Simulation summary

tetragonal TaTiSi (space group I4/mmm)
functional: r2SCAN+rVV10
density of states within about 0.4 eV of the Fermi level: 0.568 states/eV per atom

monoclinic Na2Cd2SSe2 (space group C2/m)
functional: DFT (PBEsol)
lowest optical phonon at the zone centre (negative if imaginary): 52.27 cm⁻¹

rhombohedral ordered ZnS0.4Se0.2Te0.4 (space group R3m)
functional: HSE06 hybrid DFT
volume: 24.1 Å³ per atom

tetragonal FeIr2Rh (space group I-4m2)
functional: DFT-LDA
net moment: 0.44 μB per atom

orthorhombic TaWMo2Si8 (space group Pmmm)
functional: HSE06 hybrid DFT
volume: 13.6 Å³ per atom

tetragonal Cd3TiRh4 (space group P4/mmm)
functional: r2SCAN+D3(BJ)-ATM
density of states within about 0.2 eV of the Fermi level: 0.422 states/eV per atom

AsF4 (space group P1)
functional: MACE-MPA-0+D3(BJ) (machine-learned potential)
remark: without LO-TO splitting
top optical phonon: 712 cm⁻¹

CaLa2TiO6 (space group R3)
functional: r2SCAN meta-GGA
remark: doubtful; without LO-TO splitting
top optical phonon: 695 cm⁻¹